Calculated properties

optB88-vdW//rev-vdW-DF2 run on the reaction HI* → H* + I* on Al/Sc-terminated Al3Sc(111) precovered with 6.0 I per nm², 1.16 nm² cell (remark: the same calculation in rev-vdW-DF2 missed its lab check on clean surfaces' barriers) finished: forward barrier E_a,fwd, referenced to the adsorbed reactant = 0.24 eV, reverse activation barrier from the separately adsorbed products = 1.37 eV, apparent activation barrier, referenced to the gas-phase reactant = -0.06 eV
RPBE//rev-vdW-DF2 run on bond-breaking step that turns adsorbed HCO into adsorbed CH plus oxygen adatom on Si/Ti-terminated Ti5Si3(0001) (remark: the program warned about an electronic state) finished: forward barrier E_a,fwd, referenced to the adsorbed reactant = 0.42 eV
optB88-vdW//rev-vdW-DF2 run on dissociation of adsorbed BH2OC(CH3)(CHC(CH3)(O)) into acac* and BH2* on Mo(321), acac: acetylacetonate (remark: the same calculation in rev-vdW-DF2 missed its lab check; a lower, chelated state may have been missed) finished: forward barrier E_a,fwd, referenced to the adsorbed reactant = 0.43 eV
RPBE//rev-vdW-DF2 run on reaction H2* → 2 H* on Si-terminated tetragonal WSi2(112) precovered with 4.8 CH per nm², 1.24 nm² cell (remark: the surface itself rearranges) finished: forward barrier E_a,fwd, referenced to the adsorbed reactant = 0.76 eV, reverse activation barrier from the separately adsorbed products = 2.02 eV, apparent activation barrier, referenced to the gas-phase reactant = 0.79 eV
optB88-vdW//rev-vdW-DF2 run on reaction Ir(CH2CHCHCH2)(Cp)* → Ir(CH2CHCCH2)(Cp)* + H* on Ir(211) precovered with 7.7 NH per nm², 1.82 nm² cell (remark: the same calculation in rev-vdW-DF2 missed its lab check on clean surfaces' barriers; the barrier may be too high, as the path starts above the reactants' lowest state) finished: forward barrier E_a,fwd, referenced to the adsorbed reactant = 1.16 eV
optB88-vdW//rev-vdW-DF2 run on the reaction Co(CH2CHCH2)(CO)3* → Co(CO)3* + CH2CHCH2* on Co/Si-terminated CoSi(100) precovered with 5.1 CH3 per nm², 1.56 nm² cell (remark: the same calculation in rev-vdW-DF2 missed its lab check on clean surfaces' barriers; the barrier may be too high, as the path starts above the reactants' lowest state) finished: forward barrier E_a,fwd, referenced to the adsorbed reactant = 1.61 eV, apparent activation barrier, referenced to the gas-phase reactant = 0.22 eV, transition-state energy relative to that on the clean surface, both referenced to the gas phase = 1.05 eV
r²SCAN+rVV10//rev-vdW-DF2 run on reaction RhCp(CO)2* → RhCp(CO)* + CO* on Rh(211) precovered with 7.9 NH per nm², 1.78 nm² cell (remark: the same calculation in rev-vdW-DF2 missed its lab check on clean surfaces' barriers; an adsorbate's ring lies on the surface, and has nearly left its metal; the barrier may be too high, as the path starts above the reactants' lowest state; the slab's lower magnetic state isn't used) finished: forward barrier E_a,fwd, referenced to the adsorbed reactant = 1.07 eV
rev-vdW-DF2 run on fragmentation of adsorbed AlH2(CH3) into AlH2 and CH3 adspecies on Al-terminated Ni2Al3(10-11) (remark: this method missed its lab check) finished: forward barrier E_a,fwd, referenced to the adsorbed reactant = 0.67 eV, apparent activation barrier, referenced to the gas-phase reactant = -1.63 eV
RPBE//rev-vdW-DF2 run on dissociation of adsorbed Al(CH3)2Cl into adsorbed Al(CH3)2 and Cl on the C-covered, Al-terminated Al3Ta(110) surface (8.6 C nm⁻²), 1.4 nm² cell (remark: the surface itself rearranges; an adsorbed state may be short-lived; it may split as it lands; the layer has a lower arrangement that the search missed; may include a further rebuilding of the surface; further bonds break past the saddle) finished: forward barrier E_a,fwd, referenced to the adsorbed reactant = 0.50 eV
RPBE//rev-vdW-DF2 run on HCOOH* decomposition to HCOO* and H* on the (10-15) face of ruthenium carrying 1.8 acetylacetonate groups per square nanometer, 1.69 nm² cell, acac: acetylacetonate (remark: the barrier may be far too high, as the path may not begin at the reactant's lowest pose) finished: forward barrier E_a,fwd, referenced to the adsorbed reactant = 0.24 eV, reverse activation barrier from the separately adsorbed products = 1.57 eV
rev-vdW-DF2 run on cyclo[CCHCHCHCHCH]_ad → CHCHCHCHCCH_ad on the (111) surface of Cu (remark: this method missed its lab check) finished: forward barrier E_a,fwd, referenced to the adsorbed reactant = 2.49 eV
rev-vdW-DF2 run on the reaction Rh(CH2CHCH2)(CO)2* → Rh(CH2CCH2)(CO)2* + H* on Si-terminated MnP-type RhSi(011) (axes b < a < c) precovered with 3.8 N(CH3)2 per nm², 1.58 nm² cell (remark: this method missed its lab check on clean surfaces' barriers; the barrier may be too low, as DFT didn't follow the whole path) finished: forward barrier E_a,fwd, referenced to the adsorbed reactant = 1.74 eV, apparent activation barrier, referenced to the gas-phase reactant = -0.40 eV, transition-state energy relative to that on the clean surface, both referenced to the gas phase = 0.61 eV